Calculated properties

Ca2LiGa3Al4 (space group P-4m2) (constrained to the Ca2CuGa3Al4 lattice) was studied in DFT (r2SCAN), where its bulk modulus equals 68 GPa.
Within DFT (r2SCAN), double perovskite Cs2CuBiCl6 is found to have a bulk modulus of 34 GPa.
HfSTe (space group F-43m) was studied in hybrid DFT (HSE06), where its bulk modulus equals 39 GPa.
Within PET-MAD-S 1.6 (machine-learned potential), ZnTiPt6 (space group P4/mmm) is found to have a bulk modulus of 192 GPa.